TaNbGe in P-62m by r²SCAN → formation energy per atom -0.3 eV per atom
Ta2GaC in R-3m by HSE06 → formation energy per atom -0.5 eV per atom
Mg4La2PtAg in Amm2 by PBEsol → formation energy per atom -0.4 eV per atom
Tl3AsSeS2 in Cm by optB88-vdW → formation energy per atom -0.4 eV per atom